According to r2SCAN+rVV10, Cl on N's site beside a vacancy of N in free-standing monolayer h-BN (remark: not checked against measurements) has an E$_{bind}$ (neutral pair from neutral constituents, isolated defects minus complex) of 2.04 eV. At the r2SCAN+rVV10 level, two adjacent substitutional C atoms on S sites within the same S layer of suspended single-layer 2H-WS$_{2}$ (remark: not checked against measurements) shows an E$_{bind}$ (neutral pair from neutral constituents, isolated defects minus complex) of 0.04 eV.